[PET-OMat-S (machine-learned potential)] TiSiC2 [P3m1], P3m1 order with 12% unlike pairs: V/N = 12 Å^3/atom
[SevenNet-0 (machine-learned potential)] AlGa2InO6 [No. 146]: V/N = 10 Å^3/atom